Simulation summary

[r²SCAN with a full core hole] InGaZnO₄ in the amorphous phase, O atom (neighbours Ga at 1.89 Å (which has 4 O), In at 2.12 Å (6 O), Zn at 2.17 Å (4 O), In at 2.19 Å (5 O); 2.78 Å from the defect) at an O vacancy (charge 0; the missing O was bonded to 1 In, 1 Ga and 2 Zn; nearest metals In at 1.7 Å, Zn at 1.9 Å, Zn at 2.1 Å, Ga at 2.6 Å and In at 3.3 Å) (remark: such values missed their lab check; a learned potential made the glass): O K-edge XAS onset shift vs. the same atom in the defect-free structure = -0.13 eV, shift of the intensity-weighted mean energy of the O K-edge absorption vs. the same atom with the defect absent = -0.07 eV
[LAK with a full core hole on r²SCAN geometries] amorphous In-Ga-Zn oxide (In:Ga:Zn = 2:2:1), O atom (of a hydroxyl; neighbours Zn at 2.00 Å (which has 4 O), In at 2.18 Å (6 O); H at 0.976 Å; 0.98 Å from the defect) at interstitial H (charge +1; as a hydroxyl; nearest metals Zn at 2.4 Å, Zn at 2.4 Å, In at 2.7 Å, In at 3.4 Å and Ga at 3.5 Å) (remark: such values missed their lab check; a learned potential made the glass): O K-edge XAS onset shift vs. the same atom in the defect-free structure = 1.94 eV, shift of the intensity-weighted mean energy of the O K-edge absorption vs. the same atom with the defect absent = 0.65 eV